Calculated properties

[r²SCAN] substitutional Si on Ni sites at the (011) twin boundary of MnP-type NiSi, substituting on the most open Ni site, one antisite atom per 0.66 nm² (remark: not checked against measurements): segregation energy relative to a substitutional site in bulk NiSi (negative = favorable segregation) = -0.37 eV